First-principles data

r2SCAN meta-GGA gives the (Se_As–H_i) defect complex in zinc blende GaAs (charge 0, C3v symmetry, local vibrational mode: the highest of 2, mainly a stretch of Ga-H) (remark: the neighbours' giving way would lower it by roughly 1%) a single-mode anharmonic fundamental ν01 of 1656 cm-1, a first overtone ν02 (anharmonic) of 3253 cm-1, an anharmonically corrected fundamental band position after H-to-D exchange of 1190 cm-1, a ν(H)/ν(D) (anharmonic) of 1.392 and a percentage change in wavenumber from harmonic to anharmonic of -3.6 %.
HSE06 on r²SCAN geometries gives an O atom (bonded to 2 Ga and 1 Zn; 3.95 Å from the defect) at interstitial H (charge -1; as H on metal; nearest metals Ga at 1.5 Å, Zn at 2.1 Å, Ga at 2.5 Å, Ga at 2.8 Å and Ga at 2.9 Å) in amorphous Ga-Zn mixed oxide with a molar Ga-to-Zn ratio of 5:1 (remark: such values missed their lab check; a learned potential made the glass; usually not the lowest form at this charge) a C_Q (e²qQ/h) of ¹⁷O of 5.88 MHz.